[HSE06] A-type La₂O₃, Mn_La defect, charge +1, spin 3/2, about Cs symmetry, nucleus: Mn with 4 O at 1.76 to 1.83 Å, part of the defect and with the most spin (remark: transition-metal guests' couplings missed their lab check; this charge is never the stable one; the orbital term is left out, and may be large): isotropic ⁵⁵Mn HFC a_iso = -111 MHz, A_aniso(⁵⁵Mn) (A∥ = A_iso + 2A_aniso) = -9.81 MHz
[r²SCAN] amorphous In-Zn oxide (In:Zn = 1:2), O atom (bonded to 2 In and 2 Zn; to 2 In and 3 Zn without the defect; 3.40 Å from the defect) at interstitial H (charge +1; as a hydroxyl; nearest metals Zn at 2.3 Å, Zn at 2.5 Å, Zn at 2.5 Å, In at 2.6 Å and Zn at 2.7 Å) (remark: not checked against measurements; a learned potential made the glass; without the cell's charged background, about 0.2 eV higher per unit of positive charge; with the core hole its sign may differ): O 1s binding energy shift in the initial-state approximation, relative to the O mean in the pristine film = -0.25 eV, O 1s binding energy shift without final-state effects, relative to the same atom in the absence of the defect = 0.07 eV
[r2SCAN with half a core hole] amorphous Ga-Zn oxide (Ga:Zn = 5:1), O atom (neighbours Ga at 1.82 Å (which has 4 O), Ga at 1.87 Å (4 O), Ga at 2.06 Å (5 O)), defect-free, quenched sample 3, 1 eV broadening, energy scale calibrated to ZnO's measured peak (remark: such values missed their lab check; a learned potential made the glass): leading-edge position of the O K-edge XAS at σ_abs = 0.25 Mb = 532.80 eV, centre of gravity of the oxygen K-edge X-ray absorption spectrum over 528–548 eV = 539.22 eV, 1st peak energy in O K-XANES (of 3 peaks) = 534.8 eV, energy of the 2nd of 3 maxima in the oxygen K-edge X-ray absorption spectrum = 537.2 eV, E_peak (O K-edge absorption, peak 3 of 3) = 541.0 eV
[HISS] V_O near the HfO₂/GaN(0001) interface, 3.9 Å from the N-face GaN (000-1) interface (interface 2) into the amorphous HfO₂, bonded to 4 Hf (remark: one site in one model; a metastable level in HSE06; the same calculation in HSE06 missed its lab check): E(+1/0) − EV, with EV of GaN = 3.08 eV
[r2SCAN on r2SCAN+rVV10 geometries] clean (100)-oriented MgO surface, C atom (bonded to 2 H, C and Al; one of 3 alike) of intact adsorbed AlEt3, adsorption density 0.71 nm⁻²: atoms-in-molecules (AIM) charge on C in the ground state = -0.65 e, Bader charge of C with the core hole (hole charge included) = -1.29 e, gain in QTAIM electron population of the adsorbate due to the core hole (exaggerates the charge transfer) = 0.11, CLS_max − CLS_min for C 1s over like atoms (initial state) = 0.06 eV
[RPBE//rev-vdW-DF2] Rh(CH2CHCHCH)Cp adsorbed on Rh(100) (remark: the same calculation in rev-vdW-DF2 missed its lab check; an adsorbate's ring lies on the surface, and has nearly left its metal): ΔEf (vs. Rh(s), CH₄(g), H₂(g)) = 10.73 eV
[optB88-vdW on rev-vdW-DF2 geometries] clean (001) surface of tetragonal, β-Mo₂N-structured W₂N, ordered monolayer of the thiol C8H18S (R-SH → RS* + ½ H2, R = octyl), Γ = 5.46 molecules nm⁻², 1/cell (remark: this kind of calculation missed its lab check; such changes were mostly too negative; noisy by about 0.05 eV): WF shift vs. uncoated substrate = -0.86 eV
[r2SCAN with HSE06 band edges] MgZnO₂ (Pmc2₁), Ni_Mg defect, atomically ordered alloy (remark: less sure for a partly filled d or f shell; the host's gap may be too narrow; this method missed its lab check): (+1/0) thermodynamic transition level above the valence band edge = 1.91 eV, (+1/0) thermodynamic transition level below the conduction band edge = 1.96 eV
[optB88-vdW//rev-vdW-DF2] the reaction HCHO* → CH2* + O* on Ru(0001) precovered with 1.9 (MeCp) per nm², 1.59 nm² cell (remark: the same calculation in rev-vdW-DF2 missed its lab check on clean surfaces' barriers): forward barrier Ea,fwd, referenced to the adsorbed reactant = 0.72 eV, reverse activation energy relative to the separately adsorbed products = 1.72 eV
[HSE06 ΔSCF on r2SCAN+rVV10 geometries] clean wurtzite ZnO(10-10), Si atom (in C3H9Si; bonded to 3 C, and to O of the surface) of reacted SiMe3Cl (split into C3H9Si (on O) and Cl (on Zn)), adsorption density 0.75 nm⁻² (remark: not checked against measurements; other products may be lower): Si 2p3/2 photoelectron line shift in binding energy, with Si coordinated to 3 C and one Cl in TMCS vapor set to zero = -0.78 eV
[r2SCAN+rVV10 on rescaled r2SCAN geometries] IrSi (Pnma), diffusion of interstitial P, in its equilibrium configuration P kicks out a host Si atom and occupies its site (remark: not checked against measurements; the lowest interstitial has a host atom off its site, which may take a high barrier to reach; in the undisturbed crystal it would dissolve less, bind to vacancies more strongly and perhaps move faster; one hop wasn't confirmed by a DFT saddle, so a barrier may be higher): activation barrier for 3D migration neglecting zero-point vibrational energy = 1.73 eV, Em for 3D diffusion (incl. r2SCAN ZPE) = 1.72 eV
[HSE06] α-quartz GeO₂, F_O defect, net spin moment: 0 μB for charge +1, 1 μB for charge 0 (remark: one charge is never the lowest (negative U); one vibration describes it poorly; such barriers missed their lab check, and real ones can be far lower): height of the crossing point above the initial-state minimum in the configuration coordinate diagram, hole capture at q = 0 = 1.14 eV
[rev-vdW-DF2] activated complex for nitrogen diffusion into the silicon-terminated (021) face of ZrSi₂, axes c < a < b, the most weakly bound atom of an adsorbed layer of 9.8 N atoms/nm² (6 per cell), with the others left on the surface, between its most stable site up to 2.58 Å deep and that 2.58 to 5.16 Å deep (remark: the layer reconstructs the surface, and other reconstructions may be lower): perpendicular height of nitrogen measured from the outermost atoms of the clean surface = -2.95 Å, distance from the nitrogen atom to its nearest silicon neighbor = 1.89 Å, distance from the nitrogen atom to its nearest zirconium neighbor = 2.10 Å, distance between N and its nearest N neighbour in the adsorbed layer = 3.57 Å, Bader charge on N = -1.97 e
[transition-state theory on r2SCAN+rVV10] amorphous MgAl2O4, one Ne atom, at one cell's bottleneck, in a ring of 5 Al, 1 Mg and 6 O atoms, centred 1.8 Å from the nearest atom of the undisturbed glass, closest contact Ne to Mg 2.08 Å (remark: not checked against measurements; a learned potential made the glass; uncertain by an order of magnitude or more; a real film may be far more permeable): common logarithm of that cell's permeation coefficient in mol/(m s Pa) for a dilute gas at 25 °C = -49.7, common logarithm of that cell's permeation coefficient in mol/(m s Pa) for a dilute gas at 200 °C = -36.6, common logarithm of that cell's permeation coefficient in mol/(m s Pa) for a dilute gas at 400 °C = -29.9
[HSE06] MgZnSe₂ (P-4m2), P_Se defect, atomically ordered alloy (remark: a charge may not be stable; a further charge may be stable; not checked against measurements): most positive thermodynamically stable charge state = 3 e
[transition-state theory on HSE06-D3(BJ)//r2SCAN+rVV10 with a ωB97M-V cluster correction] Si(100)-(2×1), with one H on each dimer atom, reaction Si-H* + Ga(NMe2)3 → Si-Ga(NMe2)2* + HNMe2 (ligand exchange on a hydrogen-ended surface), 1.18 nm² cell (remark: not checked against measurements): base-10 logarithm of the forward reaction rate constant (s⁻¹) from the adsorbed complex at 100 °C = 1.7, base-10 logarithm of the forward reaction rate constant (s⁻¹) from the adsorbed complex at 200 °C = 4.1, base-10 logarithm of the forward reaction rate constant (s⁻¹) from the adsorbed complex at 300 °C = 5.7, base-10 logarithm of the forward reaction rate constant (s⁻¹) from the adsorbed complex at 400 °C = 6.8
[r²SCAN] amorphous indium-gallium oxide (1:2 In:Ga), In atom (neighbours O at 2.05, 2.11, 2.12, 2.19, 2.20 and 2.38 Å; nearest metal In at 3.07 Å), quenched structure 4, no defects (remark: not checked against measurements; a learned potential made the glass): In 1s binding energy shift in the initial-state approximation, relative to the In mean in the pristine film = -0.43 eV
[r2SCAN+rVV10] pristine Ir(111), band of the skeletal bend at C bonded to three C and Pt (mixed with the skeletal bend at Ir bonded to C and 9 Ir; skeletal bend at CH bonded to two C, Ir and Pt; the highest in wavenumber of 3 such; one mode per cell) at the reacting site after the step Pt(MeCp)Me3 → C9H15Pt* + H* (Pt(MeCp)Me3 dissociates at a C-H bond of the ring's methyl), slab model with a cell area of 1.0 nm² (remark: the product may have lower forms): portion of the band attributable to the stated motion = 21 %
[RPBE on r2SCAN geometries] HfC (Fm-3m), In_Hf defect, Δμi ≤ 0 and vacancy E_f ≥ 0 as the only bounds on the rich limits, no limits from other compounds (remark: not checked against measurements): In impurity formation energy in the Hf-rich limit, referenced to bulk In = 5.35 eV, In impurity formation energy in the C-rich limit, referenced to bulk In = 4.23 eV
[r2SCAN on HSE06 geometries] GaN, (Mg_Ga–Zn_Ga) defect complex, charge -1, spin 1/2, about C1 symmetry, nucleus: Ga with 4 N at 1.94 to 1.96 Å, 4.86 Å from the atom with the most spin (remark: the isotropic part lacks core polarization; in a test radical the isotropic part was over 25% off the all-electron value): A_iso(⁶⁹Ga) = -26.4 MHz, axial hyperfine coupling constant b of ⁶⁹Ga (with A∥ = a + 2b) = 3.70 MHz
[r2SCAN+rVV10] one Cs atom on suspended single-layer 1H-MoSe₂ with one O substituting for Se on the upper side, adsorption minimum, atom coming from beneath the sheet: Bader charge of Cs = 0.89 e, shortest Cs–Se interatomic distance = 3.49 Å
[HSE06 ΔSCF on r2SCAN geometries] amorphous indium-zinc oxide (1:1 In:Zn), O atom (of a hydroxyl; neighbours Zn at 1.98 Å (which has 3 O), In at 2.30 Å (6 O), Zn at 2.40 Å (5 O); H at 0.991 Å; 0.99 Å from the defect) at interstitial H (charge -1; as a hydroxyl; nearest metals Zn at 2.3 Å, In at 2.5 Å, Zn at 2.5 Å, Zn at 2.7 Å and In at 3.0 Å) (remark: a learned potential made the glass; it may ionize in a larger cell; metals trap two of the electrons, and in HSE06 such forms are almost never as stable as charge +1; includes a lasting rearrangement of the glass; without the cell's charged background, about 0.2 eV higher per unit of positive charge): O 1s chemical shift in binding energy, referenced to the average of all O sites in the defect-free film = 0.45 eV
[CCSD(T)//ωB97X-D3(BJ)] gas-phase dissociative ionization e⁻ + TaMeCl4 → TaMeCl3 + Cl⁺ + 2 e⁻ (remark: not checked against measurements): thermochemical threshold Eth(0 K) = 16.74 eV
[HSE06 ΔSCF on r2SCAN+rVV10 geometries] α-cristobalite SiO2(101) with 4.9 single silanols per nm², C atom (in C4H12NOSi; bonded to 3 H and C; one of 3 alike) of the adsorbed product of the step O-SiH2(NHtBu)* + OH → O-SiH(NHtBu)(OH)* + H (earlier: SiH2(NHtBu)2 binds at O-H and loses NHtBu as tBuNH2), coverage 0.61 per nm² (remark: its lab check passed, but had no case like this; the product may have lower forms): EB(C 1s) (adsorbate-free surface E_vac = 0, calibrated to one experimental line) = 290.30 eV